DFT results

compound; case; functional; remark; energy relative to adsorbed F [eV]
subsurface interstitial F under the Si-terminated TaSi2(10-12) surface; the most weakly bound atom of an adsorbed layer of 9.8 F atoms/nm² (10 per cell), with the others left on the surface, most stable site 2.15 to 4.3 Å deep; BEEF-vdW on rescaled rev-vdW-DF2 geometries; "the same calculation in rev-vdW-DF2 missed its lab check on pure metals; the layer reconstructs the surface, and other reconstructions may be lower; metastable, as a structure with a displaced host atom lies lower; reference state: metastable, as a structure with a displaced host atom lies lower"; 3.41
subsurface interstitial F under the Ru/Si-terminated CsCl-type RuSi(110) surface; the most weakly bound atom of an adsorbed layer of 9.6 F atoms/nm² (7 per cell), with the others left on the surface, most stable site up to 2.15 Å deep; RPBE on rescaled rev-vdW-DF2 geometries; "the same calculation in rev-vdW-DF2 missed its lab check on pure metals; a host atom moved far off its site; metastable, as a structure with a displaced host atom lies over 1 eV lower; reference state: metastable, as a structure with another adatom moved lies lower"; 3.69